{"formula": "CsGdS2", "sg": "P63/mmc, #194", "case": "substitutional P impurity at the S site, 1/16 substitution", "xc": "DFT-HSE06", "calculated largest gap near E_F [eV]": 1.678, "calculated HOMO-LUMO gap [eV]": 0.000, "total magnetic moment per cell [Bohr magnetons]": 55, "largest local spin magnetic moment μ_spin [Bohr magnetons]": 6.863}
{"formula": "LaRuGe", "sg": "P4/nmm, #129", "xc": "PBEsol+DMFT", "largest lasting magnetic moment of any d shell in the paramagnetic regime [Bohr magnetons]": 0.057, "maximum instantaneous local moment of a d shell [Bohr magnetons]": 1.482, "quasiparticle mass renormalisation": 1.055}
{"formula": "In6AsSb5", "sg": "P4mm, #99", "xc": "DFT-PBEsol", "a [Å]": 5.668, "unit-cell parameter c [Å]": 9.732}
{"formula": "MgCd5STe5", "sg": "P3m1, #156", "case": "substitutional Bi impurity at the S site, 1/4 substitution", "xc": "DD-RSH-CAM", "total magnetic moment per cell [Bohr magnetons]": 1, "largest local spin magnetic moment μ_spin [Bohr magnetons]": 0.311}